Computed values

Lu-doped wurtzite GaN with Lu on 33.3% of cation sites ((0001) film, in-plane biaxial strain -1%, a single quasi-random Ga$_{32}$Lu$_{16}$N$_{48}$ configuration) was studied in r²SCAN+rVV10, where its average bond length l$_{av}$ of Ga equals 1.961 Å.